| Crystal | Symmetry | System | Theory | Remark | Result |
|---|---|---|---|---|---|
| Ag | Fm-3m | freestanding (111) thin film (t = 1.19 nm), 5 atomic layers thick, top surface covered by an ordered chlorine overlayer at 6.9 atoms nm⁻², T = 300 K, current ∥ [10-1] | RPBE on rescaled r²SCAN geometries | not checked against measurements; the adsorbed atoms are so close that they probably repel and overlap | Sharvin conductance per width G_Sh/W at a Fermi-level offset of -0.2 eV 10.2 G₀/nm; Sharvin conductance per width G_Sh/W at a Fermi-level offset of -0.1 eV 9.96 G₀/nm; Sharvin conductance per width G_Sh/W at a Fermi-level offset of +0.1 eV 9.73 G₀/nm; Sharvin conductance per width G_Sh/W at a Fermi-level offset of +0.2 eV 9.33 G₀/nm |
| initially clean Ir(100) after adsorption of 3.4 F atoms per nm² | - | 1.18 nm² surface cell | r²SCAN+rVV10 | from a provisional projection | ICOHP(F-Ir), mean for added F bonded to 2 Ir -2.28 eV; ICOBI bond index of the F–Ir bonds, averaged over added F with Ir coordination number 2 0.25 |
| bare monoclinic HfO2(-111) | - | band of the Hf-Cl stretch of Cl bonded to Hf (one mode per cell) at the reacting site after the step HfCl3* → HfCl2* + Cl* (earlier: HfCl4 dissociates at its bond to Cl), 1.3 nm² cell | r²SCAN+rVV10 | not checked against measurements; the product may have lower forms; less sure, as it couples to atoms that were held | out-of-plane IR intensity per cell 56 km/mol |
| conversion of adsorbed Hf(NH)Cl2 and adsorbed hydrogen into adsorbed Hf(NH)Cl and adsorbed HCl on Hf/N-terminated HfN(100) | - | - | harmonic transition-state theory on r²SCAN+rVV10//rev-vdW-DF2 | the same calculation in rev-vdW-DF2 missed its lab check on barriers; the path's real top is probably higher; a lower minimum lies just before the saddle; only an estimate, as no saddle converged; a reactant or product has no intact minimum | log10 of the site-normalized forward rate constant in s⁻¹ at unit coverages, 200 °C -21.5; log10 of the site-normalized forward rate constant in s⁻¹ at unit coverages, 300 °C -15.4; log10 of the site-normalized forward rate constant in s⁻¹ at unit coverages, 400 °C -11.0 |